Relaxed structures from a DFT study of interstitial O near the interface of amorphous Al2O3 on β-Ga2O3(-201)

They can include metastable forms and reference structures, such as a clean host or a free molecule. Learned potentials proposed many of the starting structures, and made any amorphous part.

A periodic cell (Al48Ga60O163), relaxed in r2SCAN:
271
Lattice="10.5862 0 0 0.3246 10.5813 0 0 0 25.3893" pbc="T T T"
Al 0.48 9.931 0.015
Ga 5.984 8.681 0.101
Ga 3.697 6.656 0.2
Ga 9.892 2.255 0.335
Ga 7.839 0.141 0.395
Ga 1.712 4.233 0.439
O 3.398 4.855 0.822
O 5.465 6.938 0.773
O 7.617 9.076 1.025
O 1.004 2.667 1.078
O 6.228 4.012 1.135
O 0.418 5.512 1.064
O 8.408 6.129 1.149
O 4.788 9.951 1.09
O 9.603 0.464 1.17
O 3.904 1.911 1.221
O 6.661 1.426 1.25
O 2.629 7.687 1.273
O 10.506 8.487 1.298
O 1.867 10.424 1.303
O 8.843 3.379 1.416
Ga 6.476 5.877 2.001
Ga 4.36 3.752 2.073
Ga 3.235 9.271 2.146
Ga 2.096 1.594 2.217
Ga 1.058 7.18 2.231
Ga 8.706 8.02 2.166
Ga 5.091 0.784 2.398
Ga 7.289 2.888 2.457
Ga 9.401 4.941 2.467
Ga 10.856 10.106 2.615
O 4.962 5.299 3.118
O 7.139 7.352 3.144
O 2.785 3.199 3.157
O 9.912 6.709 3.246
O 3.335 0.378 3.282
O 5.523 2.519 3.32
O 7.681 4.631 3.344
O 2.09 6.023 3.419
O 4.303 8.181 3.406
O 1.504 8.825 3.394
O 9.275 9.437 3.447
O 0.646 1.069 3.478
O 6.468 10.249 3.504
O 8.338 1.759 3.591
O 10.54 3.925 3.566
Ga 3.804 6.486 3.939
Ga 6.005 8.525 4
Ga 7.81 0.093 4.141
Ga 10.024 2.258 4.132
Ga 1.68 4.348 4.058
Ga 3.206 0.512 5.137
Ga 9.767 6.876 5.115
Ga 5.391 2.64 5.176
Ga 7.573 4.761 5.189
Ga 1.395 8.946 5.232
O 4.905 0.953 5.709
O 7.085 3.077 5.744
O 9.276 5.202 5.718
O 0.861 7.271 5.731
O 3.08 9.425 5.74
O 4.237 3.831 5.931
O 1.51 4.479 5.925
O 6.421 5.952 5.934
O 3.681 6.595 5.852
O 8.619 8.048 5.933
O 5.873 8.697 5.887
O 7.695 0.253 5.984
O 2.077 1.707 5.951
O 9.885 2.383 5.984
O 10.805 10.159 5.964
Ga 4.866 5.372 6.929
Ga 1.915 6.222 6.938
Ga 7.065 7.48 6.942
Ga 4.113 8.339 6.925
Ga 0.516 1.126 6.966
Ga 8.115 2.02 6.999
Ga 2.693 3.241 6.96
Ga 10.303 4.134 6.97
Ga 9.244 9.581 6.967
Ga 6.265 10.475 6.96
O 2.542 7.765 7.944
O 9.327 0.767 7.984
O 6.553 1.438 8
O 0.934 2.892 7.981
O 8.746 3.562 8.002
O 3.119 5.011 7.978
O 0.366 5.648 7.993
O 5.288 7.108 7.968
O 7.47 9.219 7.973
O 4.729 9.877 7.969
O 1.553 0.055 8.198
O 3.73 2.184 8.204
O 5.899 4.314 8.208
O 8.095 6.415 8.199
O 10.281 8.517 8.201
Ga 3.251 0.494 8.745
Ga 1.396 8.95 8.749
Ga 5.41 2.64 8.785
Ga 7.589 4.752 8.786
Ga 9.791 6.84 8.766
Ga 9.202 0.897 9.837
Ga 0.802 3.027 9.836
Ga 2.983 5.137 9.842
Ga 5.183 7.223 9.833
Ga 7.356 9.345 9.832
O 0.314 1.341 10.383
O 2.497 3.46 10.414
O 4.669 5.564 10.444
O 6.872 7.668 10.406
O 9.044 9.796 10.397
O 3.13 0.615 10.606
O 8.03 2.097 10.591
O 10.226 4.224 10.608
O 9.679 6.982 10.633
O 4.014 8.401 10.613
O 1.27 9.074 10.607
O 6.188 10.551 10.585
O 5.276 2.772 10.659
O 7.478 4.881 10.652
O 1.838 6.319 10.663
Ga 1.365 0.257 11.591
Ga 6.487 1.504 11.614
Ga 8.668 3.639 11.616
Ga 10.093 8.72 11.633
Ga 4.652 9.95 11.601
Ga 3.534 2.399 11.666
Ga 5.685 4.514 11.717
Ga 0.253 5.755 11.659
Ga 7.895 6.614 11.689
Ga 2.461 7.853 11.657
O 1.986 1.787 12.613
O 8.542 8.154 12.649
O 2.891 9.592 12.64
O 10.719 10.263 12.602
O 4.744 1.143 12.681
O 6.925 3.267 12.69
O 9.126 5.411 12.741
O 6.328 6.048 12.686
O 7.516 0.422 12.816
O 9.708 2.544 12.779
O 4.108 3.953 12.752
O 0.705 7.537 12.757
O 5.689 8.876 12.824
O 1.272 4.667 12.854
O 3.455 6.829 12.996
Ga 9.222 0.866 13.321
Ga 0.806 2.97 13.352
Ga 7.376 9.323 13.407
Ga 2.894 5.166 13.498
Ga 5.179 7.236 13.488
Al 2.812 9.722 14.406
Al 4.71 1.145 14.471
Al 6.948 3.342 14.479
Al 9.153 5.487 14.571
Al 0.576 7.679 14.57
O 4.474 10.113 14.913
O 6.309 1.747 14.971
O 8.576 3.842 14.961
O 1.31 0.236 15.1
O 0.203 6.012 15.056
O 2.183 8.244 15.142
O 9.097 0.962 15.154
O 0.747 2.901 15.176
O 5.764 4.524 15.153
O 7.278 9.458 15.248
O 3.55 2.273 15.254
O 8.041 6.654 15.33
O 5.347 7.318 15.333
O 2.812 4.964 15.386
O 10.003 8.767 15.382
Al 4.181 3.88 15.703
Al 1.846 1.696 15.955
Al 6.495 6.074 16.036
Al 7.32 0.672 16.121
Al 9.627 2.747 16.145
Al 5.576 9.025 16.165
Al 10.509 10.367 16.168
Al 8.491 8.268 16.416
Al 1.199 5.244 16.485
O 5.677 0.113 17.028
O 8.026 2.242 17.004
O 10.24 4.29 16.997
Al 2.341 8.375 16.958
O 0.135 1.424 17.088
O 3.962 9.082 17.244
O 8.745 10.181 17.222
O 1.459 6.881 17.298
O 6.746 8.004 17.316
O 7.037 5.133 17.442
O 1.06 9.537 17.436
O 2.632 1.095 17.498
O 4.449 3.973 17.456
O 9.334 7.205 17.699
Al 4.121 0.185 17.878
O 1.833 4.36 18.025
O 5.407 2.986 18.085
Al 7.285 3.334 18.227
Al 1.1 0.504 18.285
Al 8.377 5.84 18.39
Al 0.345 7.454 18.7
Al 7.869 0.419 18.838
Al 10.569 4.118 18.76
Al 3.372 4.296 18.815
O 8.707 4.18 19.018
Al 6.665 8.184 19.107
O 6.851 1.837 19.272
O 10.686 5.807 19.548
O 4.41 0.497 19.608
O 2.127 7.953 19.59
O 4.097 5.625 19.692
O 7.538 6.723 19.698
O 4.965 8.359 19.713
O 7.596 9.538 19.699
O 1.225 0.186 19.945
O 9.217 0.606 19.881
O 0.494 2.81 19.863
O 10.336 8.595 19.931
O 3.447 3.001 20.009
Al 5.258 2.175 20.133
Al 3.612 7.253 20.16
Al 1.273 9.135 20.828
Al 4.479 9.78 20.767
Al 10.547 1.267 20.897
Al 1.93 3.03 20.867
O 5.85 3.769 20.927
Al 9.097 9.566 20.888
Al 5.028 5.322 21.316
Al 0.32 5.816 21.293
Al 8.006 6.468 21.389
O 1.644 4.64 21.678
O 2.969 9.437 21.736
O 4.103 6.894 21.829
O 5.424 1.504 21.886
O 9.255 5.233 21.858
O 8.674 8.006 21.923
O 10.645 10.225 21.93
O 1.583 1.785 21.989
O 0.942 7.307 21.988
O 6.414 6.26 22.052
O 5.579 9.346 22.073
O 9.514 2.193 22.231
O 8.175 10.539 22.305
Al 6.186 0.117 22.709
Al 5.624 3.137 22.701
O 4.296 4.405 22.729
Al 5.511 7.667 22.813
Al 8.912 3.723 22.881
Al 9.29 0.635 23.205
Al 2.661 4.756 23.158
O 7.208 3.699 23.459
Al 3.132 9.414 23.534
Al 1.759 1.712 23.704
Al 1.007 7.367 23.717
Al 8.647 8.278 23.67
O 6.941 7.954 23.988
O 3.078 0.526 24.104
O 2.084 3.406 24.153
O 2.225 6.132 24.212
O 9.896 7.034 24.236
O 4.301 8.18 24.189
O 1.554 8.951 24.245
O 0.252 1.021 24.367
O 5.285 2.415 24.363
O 9.765 4.126 24.41
O 9.431 9.719 24.396
O 6.233 10.509 24.477
O 8.272 1.673 24.669
Al 4.519 0.973 25.126
Al 6.828 2.884 25.105
Al 9.605 5.647 25.284

A periodic cell (Al48Ga60O163, charge +1, net moment 1 μB), relaxed in HSE06:
271
Lattice="10.5862 0 0 0.3246 10.5813 0 0 0 25.3893" pbc="T T T"
Al 0.474 9.943 0.03
Ga 5.971 8.689 0.115
Ga 3.678 6.661 0.222
Ga 7.835 0.15 0.42
Ga 9.879 2.259 0.354
Ga 1.69 4.24 0.442
O 3.375 4.859 0.824
O 5.447 6.947 0.772
O 7.608 9.082 1.026
O 0.987 2.675 1.08
O 0.404 5.519 1.072
O 4.767 9.959 1.1
O 9.593 0.474 1.178
O 3.887 1.915 1.232
O 6.205 4.021 1.153
O 8.393 6.133 1.16
O 6.651 1.439 1.254
O 2.61 7.695 1.288
O 10.486 8.496 1.315
O 1.846 10.432 1.318
O 8.808 3.386 1.41
Ga 6.447 5.887 2.006
Ga 4.337 3.761 2.075
Ga 3.213 9.282 2.15
Ga 2.07 1.603 2.226
Ga 1.033 7.193 2.24
Ga 8.685 8.028 2.178
Ga 5.062 0.796 2.406
Ga 7.262 2.9 2.47
Ga 9.366 4.949 2.473
Ga 10.834 10.11 2.624
O 4.93 5.315 3.113
O 7.11 7.364 3.138
O 2.755 3.213 3.153
O 3.308 0.39 3.287
O 5.497 2.527 3.324
O 9.882 6.714 3.257
O 7.655 4.636 3.355
O 2.061 6.034 3.423
O 4.277 8.193 3.409
O 1.472 8.834 3.406
O 9.246 9.452 3.449
O 0.612 1.08 3.48
O 6.445 10.261 3.503
O 8.309 1.77 3.601
O 10.505 3.93 3.566
Ga 3.773 6.5 3.933
Ga 1.644 4.36 4.046
Ga 5.978 8.539 3.992
Ga 7.782 0.104 4.145
Ga 9.994 2.265 4.138
Ga 3.173 0.521 5.138
Ga 9.737 6.872 5.121
Ga 5.361 2.643 5.175
Ga 7.54 4.76 5.197
Ga 1.356 8.956 5.238
O 4.871 0.961 5.707
O 9.238 5.203 5.729
O 0.824 7.283 5.735
O 3.038 9.438 5.739
O 7.048 3.082 5.756
O 3.65 6.607 5.845
O 2.034 1.706 5.949
O 4.213 3.833 5.94
O 1.471 4.486 5.912
O 6.394 5.951 5.945
O 5.85 8.707 5.877
O 7.667 0.248 5.99
O 9.841 2.384 5.99
O 8.596 8.035 5.955
O 10.768 10.157 5.991
Ga 2.647 3.251 6.933
Ga 4.827 5.386 6.92
Ga 1.875 6.234 6.928
Ga 7.034 7.477 6.939
Ga 4.074 8.35 6.905
Ga 6.231 10.471 6.948
Ga 0.477 1.131 6.968
Ga 8.083 2.017 6.999
Ga 10.259 4.14 6.973
Ga 9.209 9.577 6.976
O 5.254 7.141 7.943
O 2.501 7.78 7.943
O 9.275 0.78 8.011
O 6.52 1.435 7.996
O 0.884 2.898 7.961
O 8.706 3.558 8.029
O 3.069 5.028 7.951
O 0.326 5.657 7.993
O 7.436 9.21 7.969
O 4.687 9.887 7.952
O 1.502 0.065 8.215
O 3.673 2.183 8.172
O 5.863 4.33 8.211
O 8.053 6.407 8.238
O 10.236 8.52 8.231
Ga 3.208 0.496 8.73
Ga 5.352 2.646 8.713
Ga 7.547 4.744 8.81
Ga 9.754 6.838 8.785
Ga 1.353 8.958 8.761
Ga 0.765 3.04 9.804
Ga 2.893 5.177 9.802
Ga 5.122 7.307 9.789
Ga 7.342 9.3 9.817
Ga 9.149 0.922 9.857
O 2.449 3.483 10.346
O 4.595 5.636 10.322
O 0.25 1.385 10.403
O 6.823 7.647 10.409
O 8.985 9.827 10.42
O 6.124 10.481 10.539
O 3.077 0.639 10.593
O 5.251 2.736 10.583
O 10.229 4.276 10.59
O 3.957 8.45 10.607
O 1.218 9.107 10.627
O 8.004 2.121 10.728
O 7.426 4.809 10.723
O 1.79 6.363 10.665
O 9.628 7.001 10.658
Ga 6.391 1.39 11.489
Ga 1.305 0.293 11.61
Ga 3.483 2.406 11.589
Ga 8.775 3.687 11.614
Ga 5.553 4.62 11.552
Ga 4.577 9.967 11.623
Ga 0.244 5.811 11.689
Ga 7.854 6.636 11.729
Ga 2.419 7.894 11.664
Ga 10.047 8.756 11.661
O 4.008 4.021 12.519
O 4.69 1.137 12.648
O 1.966 1.82 12.605
O 6.255 6.048 12.65
O 10.65 10.319 12.611
O 8.481 8.195 12.657
O 2.842 9.632 12.661
O 7.448 0.476 12.814
O 9.73 2.592 12.834
O 9.135 5.465 12.768
O 0.663 7.583 12.787
O 5.651 8.907 12.831
O 6.235 3.185 12.856
O 1.249 4.704 12.868
O 3.436 6.87 12.947
Ga 9.156 0.926 13.348
O 7.4 3.452 13.34
Ga 0.834 3.008 13.396
Ga 2.921 5.18 13.447
Ga 7.325 9.374 13.417
Ga 5.141 7.265 13.474
Al 2.81 9.782 14.43
Al 4.708 1.25 14.46
Al 9.223 5.577 14.598
Al 0.586 7.719 14.605
O 4.467 10.199 14.926
O 6.308 1.701 15.029
O 1.323 0.301 15.145
O 0.262 6.056 15.127
O 9.064 0.991 15.182
O 0.844 2.94 15.229
O 8.817 3.995 15.22
O 2.18 8.298 15.162
O 3.603 2.353 15.348
Al 7.138 3.285 15.298
O 2.947 5.074 15.253
O 8.049 6.705 15.332
O 5.354 7.381 15.313
O 7.277 9.475 15.269
O 5.786 4.516 15.385
O 9.994 8.802 15.428
Al 1.968 1.737 15.976
Al 6.475 6.142 16.016
Al 7.261 0.612 16.133
Al 4.134 3.937 16.136
Al 9.843 2.865 16.246
Al 5.558 9.063 16.171
Al 10.49 10.425 16.186
Al 8.487 8.255 16.413
Al 1.466 5.237 16.469
O 7.812 2.503 16.854
Al 2.336 8.385 16.968
O 5.652 0.095 17.088
O 0.067 1.438 17.151
O 10.651 4.225 17.246
O 6.766 8.045 17.334
O 3.953 9.08 17.251
O 8.705 10.313 17.286
O 2.77 4.262 17.433
O 1.547 6.847 17.365
O 1.046 9.541 17.446
O 2.618 1.08 17.546
O 6.984 5.289 17.472
O 9.352 7.213 17.722
O 5.154 3.505 17.761
Al 4.098 0.154 17.922
Al 6.995 3.452 18.196
Al 1.075 0.499 18.296
Al 8.296 5.948 18.411
Al 0.374 7.435 18.729
Al 3.863 4.136 18.775
Al 7.804 0.459 18.909
Al 10.303 4.122 18.956
O 8.549 4.235 18.979
Al 6.646 8.231 19.125
O 6.714 1.891 19.169
O 10.725 5.769 19.588
O 2.126 7.924 19.639
O 4.4 0.455 19.661
O 4.201 5.586 19.692
O 4.943 8.345 19.71
O 7.527 6.79 19.751
O 7.568 9.574 19.75
O 9.167 0.662 19.933
O 0.508 2.864 19.874
O 10.335 8.592 19.944
O 1.19 0.192 19.957
O 3.509 2.942 20.022
Al 3.625 7.194 20.145
Al 5.256 2.067 20.265
Al 4.448 9.723 20.797
Al 10.554 1.268 20.934
Al 1.97 3.06 20.853
O 5.847 3.728 20.938
Al 1.266 9.126 20.856
Al 9.1 9.578 20.917
Al 0.347 5.823 21.341
Al 5.056 5.308 21.351
Al 8.014 6.491 21.431
O 1.685 4.656 21.684
O 4.117 6.871 21.821
O 2.947 9.436 21.765
O 9.263 5.228 21.853
O 10.639 10.233 21.944
O 5.452 1.477 21.957
O 1.586 1.818 21.977
O 0.936 7.319 22.021
O 8.687 8.018 21.953
O 6.428 6.242 22.091
O 5.573 9.324 22.082
O 9.515 2.203 22.25
O 8.175 10.531 22.338
O 4.309 4.393 22.746
Al 6.189 0.068 22.754
Al 5.634 3.13 22.753
Al 5.504 7.655 22.834
Al 8.91 3.725 22.913
Al 9.283 0.645 23.233
Al 2.676 4.76 23.179
O 7.209 3.696 23.487
Al 3.122 9.418 23.56
Al 1.748 1.723 23.7
Al 8.646 8.293 23.698
Al 1.001 7.374 23.75
O 6.935 7.971 23.995
O 3.067 0.537 24.105
O 2.074 3.413 24.156
O 2.226 6.138 24.219
O 4.289 8.177 24.189
O 9.887 7.04 24.253
O 1.547 8.957 24.27
O 0.248 1.03 24.372
O 5.286 2.416 24.395
O 9.761 4.144 24.422
O 9.433 9.728 24.415
O 6.21 10.502 24.503
O 8.27 1.671 24.68
Al 4.504 0.977 25.143
Al 6.828 2.878 25.145
Al 9.593 5.657 25.303

A periodic cell (Al48Ga60O163, charge +1, net moment 1 μB), relaxed in HSE06:
271
Lattice="10.5862 0 0 0.3246 10.5813 0 0 0 25.3893" pbc="T T T"
Al 0.473 9.936 0.029
Ga 5.975 8.689 0.118
Ga 3.685 6.66 0.214
Ga 7.844 0.148 0.426
Ga 9.886 2.256 0.352
Ga 1.699 4.238 0.435
O 3.386 4.857 0.811
O 5.455 6.946 0.77
O 7.615 9.079 1.024
O 0.999 2.671 1.071
O 6.218 4.015 1.148
O 0.41 5.515 1.065
O 4.773 9.956 1.099
O 9.601 0.472 1.178
O 3.896 1.912 1.231
O 8.401 6.131 1.161
O 6.66 1.436 1.254
O 2.621 7.693 1.281
O 10.497 8.496 1.311
O 1.856 10.43 1.313
O 8.83 3.386 1.416
Ga 6.465 5.889 2.002
Ga 4.351 3.763 2.071
Ga 2.086 1.604 2.223
Ga 1.049 7.189 2.234
Ga 8.7 8.03 2.178
Ga 3.224 9.279 2.15
Ga 5.078 0.797 2.404
Ga 7.279 2.903 2.468
Ga 9.387 4.949 2.473
Ga 10.853 10.113 2.624
O 2.773 3.215 3.146
O 4.949 5.314 3.106
O 7.127 7.365 3.137
O 3.328 0.39 3.287
O 5.517 2.527 3.326
O 9.905 6.716 3.252
O 7.676 4.637 3.355
O 2.084 6.034 3.42
O 4.298 8.191 3.408
O 1.498 8.834 3.396
O 9.264 9.455 3.445
O 0.633 1.083 3.476
O 6.464 10.261 3.5
O 8.33 1.773 3.598
O 10.531 3.934 3.565
Ga 3.796 6.498 3.933
Ga 1.67 4.36 4.05
Ga 5.998 8.54 3.993
Ga 7.801 0.108 4.143
Ga 10.015 2.27 4.135
Ga 3.223 0.515 5.139
Ga 9.779 6.872 5.119
Ga 5.403 2.644 5.181
Ga 7.581 4.762 5.199
Ga 1.407 8.948 5.23
O 4.916 0.96 5.711
O 9.281 5.205 5.723
O 0.87 7.278 5.727
O 3.087 9.432 5.737
O 7.092 3.082 5.755
O 3.69 6.602 5.847
O 4.258 3.833 5.949
O 1.518 4.482 5.916
O 8.638 8.038 5.95
O 5.887 8.705 5.879
O 7.706 0.255 5.988
O 2.099 1.705 5.962
O 9.893 2.388 5.988
O 6.438 5.949 5.957
O 10.823 10.156 5.969
Ga 4.869 5.385 6.928
Ga 1.921 6.233 6.927
Ga 7.075 7.484 6.94
Ga 4.12 8.351 6.912
Ga 0.534 1.125 6.952
Ga 8.128 2.025 7.004
Ga 2.706 3.25 6.952
Ga 10.311 4.142 6.97
Ga 9.262 9.578 6.956
Ga 6.277 10.482 6.958
O 2.55 7.778 7.944
O 9.349 0.765 7.971
O 6.564 1.448 8.002
O 0.948 2.899 7.965
O 8.749 3.574 8.011
O 3.113 5.028 7.963
O 0.371 5.663 7.983
O 5.295 7.14 7.953
O 7.483 9.222 7.965
O 4.734 9.89 7.959
O 1.564 0.064 8.21
O 3.746 2.199 8.223
O 5.9 4.334 8.228
O 8.098 6.42 8.234
O 10.293 8.524 8.214
Ga 3.264 0.503 8.746
Ga 5.427 2.656 8.783
Ga 7.587 4.758 8.798
Ga 9.803 6.847 8.777
Ga 1.407 8.959 8.76
Ga 9.269 0.859 9.811
Ga 0.861 3.028 9.807
Ga 2.946 5.186 9.814
Ga 5.169 7.309 9.803
Ga 7.386 9.32 9.813
O 0.35 1.364 10.384
O 2.534 3.488 10.386
O 4.639 5.643 10.358
O 6.872 7.666 10.402
O 9.056 9.79 10.397
O 10.299 4.27 10.548
O 6.182 10.515 10.542
O 3.151 0.656 10.613
O 8.102 2.06 10.563
O 9.668 6.993 10.649
O 4.01 8.46 10.623
O 1.266 9.108 10.626
O 5.39 2.801 10.69
O 7.467 4.804 10.715
O 1.827 6.367 10.663
Ga 6.526 1.399 11.498
Ga 8.825 3.611 11.478
Ga 1.362 0.297 11.63
Ga 3.562 2.422 11.647
Ga 5.596 4.659 11.63
Ga 4.636 9.994 11.625
Ga 0.267 5.804 11.682
Ga 7.905 6.635 11.705
Ga 2.456 7.899 11.658
Ga 10.088 8.758 11.672
O 2.028 1.824 12.637
O 4.092 4.019 12.616
O 6.281 6.143 12.629
O 10.698 10.324 12.621
O 4.764 1.194 12.678
O 9.8 2.577 12.743
O 9.124 5.429 12.736
O 8.532 8.17 12.675
O 2.871 9.638 12.666
O 7.543 0.392 12.773
O 7.361 2.84 12.845
O 1.288 4.71 12.848
O 0.679 7.575 12.784
O 5.679 8.95 12.847
O 3.453 6.877 12.954
Ga 9.2 0.949 13.348
O 6.58 3.739 13.348
Ga 0.864 3.02 13.379
Ga 7.371 9.344 13.433
Ga 2.943 5.191 13.468
Ga 5.146 7.313 13.475
Al 2.763 9.785 14.433
Al 4.638 1.267 14.482
Al 9.13 5.562 14.557
Al 0.537 7.709 14.598
O 4.416 10.214 14.932
O 6.24 1.744 15.026
O 1.274 0.301 15.148
O 8.655 3.956 15.089
O 10.753 6.049 15.11
O 9.058 1.051 15.185
O 0.764 2.945 15.206
O 2.129 8.299 15.161
Al 6.956 3.375 15.314
O 2.843 5.078 15.272
O 7.98 6.705 15.33
O 5.299 7.433 15.313
O 7.254 9.496 15.28
O 3.527 2.369 15.374
O 9.949 8.813 15.418
O 5.628 4.617 15.492
Al 1.875 1.749 16
Al 7.206 0.658 16.14
Al 6.402 6.223 16.1
Al 9.713 2.83 16.166
Al 4.025 3.962 16.175
Al 5.502 9.096 16.157
Al 10.453 10.433 16.186
Al 8.448 8.245 16.391
Al 1.362 5.235 16.454
O 7.737 2.539 16.837
Al 2.286 8.387 16.967
O 5.601 0.109 17.079
O 10.628 1.453 17.14
O 10.526 4.221 17.196
O 1.477 6.85 17.345
O 6.707 8.016 17.32
O 3.902 9.09 17.253
O 8.665 10.36 17.28
O 0.995 9.543 17.448
O 2.682 4.268 17.468
O 6.966 5.284 17.491
O 2.567 1.085 17.556
O 9.302 7.222 17.717
O 5.095 3.496 17.797
Al 4.046 0.164 17.924
Al 6.947 3.459 18.219
Al 1.026 0.502 18.303
Al 8.287 5.931 18.428
Al 0.329 7.432 18.717
Al 3.803 4.133 18.795
Al 7.777 0.459 18.914
Al 10.258 4.09 18.926
O 8.507 4.215 19.007
Al 6.618 8.218 19.122
O 6.685 1.883 19.17
O 10.675 5.752 19.563
O 2.094 7.912 19.627
O 4.368 0.454 19.66
O 4.166 5.585 19.696
O 4.916 8.339 19.706
O 7.543 9.564 19.738
O 7.504 6.785 19.754
O 9.145 0.651 19.932
O 0.482 2.85 19.855
O 10.304 8.581 19.943
O 1.162 0.177 19.959
O 3.473 2.936 20.04
Al 3.594 7.193 20.149
Al 5.223 2.067 20.26
Al 4.426 9.719 20.794
Al 10.53 1.253 20.938
Al 1.931 3.053 20.852
O 5.822 3.727 20.929
Al 1.239 9.11 20.854
Al 9.074 9.569 20.918
Al 5.033 5.306 21.348
Al 0.318 5.816 21.32
Al 7.99 6.486 21.435
O 1.654 4.651 21.673
O 4.095 6.869 21.821
O 2.926 9.423 21.758
O 9.241 5.225 21.851
O 10.615 10.22 21.944
O 5.431 1.474 21.952
O 1.555 1.808 21.974
O 0.915 7.31 22.007
O 8.665 8.013 21.954
O 6.405 6.237 22.093
O 5.551 9.321 22.08
O 9.496 2.195 22.246
O 8.155 10.526 22.335
Al 5.616 3.126 22.748
O 4.291 4.389 22.742
Al 6.169 0.066 22.751
Al 5.487 7.652 22.835
Al 8.895 3.719 22.91
Al 9.266 0.639 23.234
Al 2.655 4.758 23.166
O 7.194 3.687 23.479
Al 3.11 9.409 23.555
Al 1.738 1.716 23.696
Al 0.988 7.366 23.738
Al 8.634 8.289 23.699
O 6.922 7.969 23.991
O 3.057 0.529 24.099
O 2.065 3.408 24.145
O 2.21 6.13 24.211
O 9.877 7.036 24.249
O 4.275 8.166 24.188
O 1.535 8.948 24.262
O 0.239 1.024 24.369
O 5.275 2.409 24.391
O 9.751 4.139 24.415
O 9.424 9.725 24.415
O 6.197 10.497 24.498
O 8.267 1.668 24.68
Al 4.494 0.968 25.139
Al 6.819 2.867 25.138
Al 9.593 5.65 25.299
